- HF₂⁻-mediated V–O bond scission in the V₂O₅ model cluster VO(OH)₂-OVO(OH)₂ in water, microsolvated by 3 extra waters, 1 mol/L etchant, metal binds the entering ligand first: PBE0-D3(BJ)/SMD//B3LYP-D4 (remark: this method missed its lab check; the change with temperature is unreliable; the metal has fewer neighbors than in many solids, so may react far more easily than its film; the metal may hold too few waters; ωB97M-V's barriers on metals are below measured ones; forms with a further bridge, which can be much lower, were left out) log10 of the Eyring rate per bond in s⁻¹ (80 °C, 1 mol/L of etchant) 6.0
- OH⁻-mediated Si–O bond scission in the SiO₂ model cluster Si(OSiH₃)₂Cl-OSiH₃ in water, microsolvated by 3 extra waters, 1 mol/L etchant, associative route: ωB97M-V/C-PCM//B3LYP-D4 (remark: this method missed its lab check; the change with temperature is unreliable) log10 of the Eyring rate per bond in s⁻¹ (80 °C, 1 mol/L of etchant) 2.3
- aqueous cleavage of the Si-O bond of Si(OSi(OH)3)F2-OSi(OH)3 (a cluster model of SiO2) by HF with H3O⁺, associative reaction path, 1 M etchant as a preformed complex, 3 added explicit waters: PBE0-D3(BJ)/SMD//B3LYP-D4 (remark: this method missed its lab check; the change with temperature is unreliable) log10 of the Eyring rate per bond in s⁻¹ (80 °C, 1 mol/L of preassociated etchant) 4.0
- water-induced splitting of the Si–N linkage of Si(OH)₃-NHSiF₃ (a molecular model of silicon nitride) in aqueous media, pure water, 3 explicit water molecules added, via the associative pathway: LC-ωPBE-D3(BJ)/SMD//B3LYP-D4 (remark: this method missed its lab check; the change with temperature is unreliable; ωB97M-V's Si-N barriers are far below those from measured etch rates) log10 of the Eyring rate per bond in s⁻¹ (80 °C, in pure water) -1.4, log10 of the Eyring rate per bond in s⁻¹ (160 °C, in pure water) -0.7
- aqueous-phase Mo–O bond scission in the MoO₃ cluster model MoO₂(OH)-OMoO₂OH by HO₂⁻ without O–O cleavage in the anion, microsolvated by 3 extra waters, 1 mol/L etchant, metal binds the entering ligand first: ωB97M-V/C-PCM//B3LYP-D4 (remark: this method missed its lab check; the change with temperature is unreliable; the vibrations don't confirm a saddle; the metal has fewer neighbors than in many solids, so may react far more easily than its film; the metal may hold too few waters; ωB97M-V's barriers on metals are below measured ones; forms with a further bridge, which can be much lower, were left out) log10 of the Eyring rate per bond in s⁻¹ (80 °C, 1 mol/L of etchant) 6.5
- aqueous cleavage of the Ge-O bond of GeH2(GeH3)-OH (a cluster model of germanium) by H2O2 (keeping its O-O bond), microsolvated by 3 extra waters, 1 mol/L etchant, associative route: r2SCAN-D4/SMD//B3LYP-D4 (remark: this method missed its lab check; the change with temperature is unreliable) log10 of the Eyring rate per bond in s⁻¹ (80 °C, 1 mol/L of etchant) -0.4
- aqueous cleavage of the Si-O bond of SiF2-O in the ring SiF2O(SiH2O) (a cluster model of strained SiO2) by water, pure water, 3 explicit water molecules added, via the associative pathway: ωB97M-V/C-PCM//B3LYP-D4 (remark: this method missed its lab check; the change with temperature is unreliable; rough, as its top isn't a saddle) log10 of the Eyring rate per bond in s⁻¹ (80 °C, in pure water) 7.4, log10 of the Eyring rate per bond in s⁻¹ (160 °C, in pure water) 7.2
- In(OH)F(H₂O)–OIn(OH)₂(H₂O) + H₃O⁺(aq) (In–O acid hydrolysis, In₂O₃ cluster model), 3 extra explicit H2O, [etchant] = 1 M, hydrolysis pathway: ωB97M-V/C-PCM//B3LYP-D4 (remark: this method missed its lab check; the change with temperature is unreliable; the metal has fewer neighbors than in many solids, so may react far more easily than its film; the metal may hold too few waters; ωB97M-V's barriers on metals are below measured ones; forms with a further bridge, which can be much lower, were left out) log10 of the Eyring rate per bond in s⁻¹ (80 °C, 1 mol/L of etchant) 2.1, log10 of the Eyring rate per bond in s⁻¹ (160 °C, 1 mol/L of etchant) 3.9
- neutral aqueous hydrolysis of Hf(OH)₃–OHf(OH)₃ (a cluster mimicking HfO₂) at the Hf–O bond, model with 3 extra explicit waters, bond hydrolysis in pure water: LC-ωPBE-D3(BJ)/SMD//B3LYP-D4 (remark: this method missed its lab check; the change with temperature is unreliable; the metal has fewer neighbors than in many solids, so may react far more easily than its film; the metal may hold too few waters; ωB97M-V's barriers on metals are below measured ones; forms with a further bridge, which can be much lower, were left out) log10 of the Eyring rate per bond in s⁻¹ (80 °C, in pure water) 3.0, log10 of the Eyring rate per bond in s⁻¹ (160 °C, in pure water) 4.7
- aqueous cleavage of the Si-O bond of Si(OH)2-O in the ring Si(OH)2O(SiH2O)3 (a cluster model of SiO2) by water (helped by H3PO4), microsolvated by 3 extra waters, 1 mol/L etchant, associative route: ωB97M-V/C-PCM//B3LYP-D4 (remark: this method missed its lab check; the change with temperature is unreliable) log10 of the Eyring rate per bond in s⁻¹ (80 °C, 1 mol/L of etchant) -4.7, log10 of the Eyring rate per bond in s⁻¹ (160 °C, 1 mol/L of etchant) -3.8
- the aqueous cleavage of the Si-O bond of Si(NHSiH3)(OSiH3)(OH)-OSiH3 (a cluster model of silicon oxynitride) by HF with H3O⁺, 3 further explicit waters, etchant at 1 mol/L, its parts already together, associative path: LC-ωPBE-D3(BJ)/SMD//B3LYP-D4 (remark: this method missed its lab check; the change with temperature is unreliable) log10 of the Eyring rate per bond in s⁻¹ (80 °C, 1 mol/L of preassociated etchant) 5.9
- wet chemical oxidation of the Si-Ge bond in SiGe (cluster model SiH(GeH₃)(OH)-GeH₃) by HO₂⁻ in water, 3 extra explicit H2O, [etchant] = 1 M, multistep oxidation pathway: LC-ωPBE-D3(BJ)/SMD//B3LYP-D4 (remark: this method missed its lab check; the change with temperature is unreliable; ωB97M-V's barriers for Ge and SiGe are far above those from measured etch rates) log10 of the Eyring rate per bond in s⁻¹ (80 °C, 1 mol/L of etchant) 4.7
- aqueous cleavage of the Si-O bond of Si(OH)2(O⁻)-OSiH3 (a cluster model of SiO2 in an alkali) by acid hydrolysis with H3O⁺, microsolvated by 3 extra waters, 1 mol/L etchant, associative route: ωB97M-V/C-PCM//B3LYP-D4 (remark: this method missed its lab check; the change with temperature is unreliable) log10 of the Eyring rate per bond in s⁻¹ (80 °C, 1 mol/L of etchant) 0.3, log10 of the Eyring rate per bond in s⁻¹ (160 °C, 1 mol/L of etchant) 2.3
- the aqueous cleavage of the Si-B bond of SiH2(OH)-BH3⁻ (a cluster model of boron-doped silicon) by HF2⁻, 3 further explicit waters, etchant at 1 mol/L, direct path with no adduct: LC-ωPBE-D3(BJ)/SMD//B3LYP-D4 (remark: this method missed its lab check; the change with temperature is unreliable; continuum solvation is poor at so high a charge) log10 of the Eyring rate per bond in s⁻¹ (80 °C, 1 mol/L of etchant) -5.4
- the aqueous oxidation of the Si-Si bond of SiH(OH)2-SiH3 (a cluster model of silicon) by H2O2, 3 further explicit waters, etchant at 1 mol/L, multistep oxidation: LC-ωPBE-D3(BJ)/SMD//B3LYP-D4 (remark: this method missed its lab check; the change with temperature is unreliable) log10 of the Eyring rate per bond in s⁻¹ (80 °C, 1 mol/L of etchant) -6.6
- H₃PO₄-assisted hydrolysis of the B-O bond in BF₂-OSi(OH)₃ (a borosilicate glass cluster model) in aqueous solution, microsolvated by 3 extra waters, 1 mol/L etchant, associative route: ωB97M-V/C-PCM//B3LYP-D4 (remark: this method missed its lab check; the change with temperature is unreliable) log10 of the Eyring rate per bond in s⁻¹ (80 °C, 1 mol/L of etchant) 8.0, log10 of the Eyring rate per bond in s⁻¹ (160 °C, 1 mol/L of etchant) 7.8